{"formula": "NaScZr2O6", "sg": "I-42m", "xc": "PW91", "remark": "doubtful", "CBM effective mass [m₀]": 2.14}
{"formula": "Ba1 O5 Ti2", "sg": "#12", "xc": "r2SCAN", "CBM effective mass [m₀]": 0.90}
{"formula": "Cs2 I6 Li1 Sb1", "sg": "#225", "case": "+1.5% isotropic strain within the (001) plane", "xc": "PBE+D4", "CBM effective mass [m₀]": 0.33}
{"formula": "Ge1 Lu1 Nb1 O8 Si1", "sg": "#119", "xc": "optB88-vdW", "CBM effective mass [m₀]": 2.38}
{"formula": "O8 P2 Si1 W1", "sg": "#6", "xc": "rev-vdW-DF2", "CBM effective mass [m₀]": 2.39}
{"formula": "Pt1 S2 Se2 Sn1", "case": "sheet, uniaxial strain of +2% in the sheet plane, transverse to the shortest primitive vector", "xc": "PBEsol", "CBM effective mass [m₀]": 0.46}
{"formula": "Ge1 O4 Zr1", "sg": "#31", "case": "+3% isotropic strain within the (100) plane", "xc": "r2SCAN", "CBM effective mass [m₀]": 0.39}
{"formula": "Hf1 O3 Sr1", "sg": "#74", "xc": "PBEsol", "CBM effective mass [m₀]": 0.56}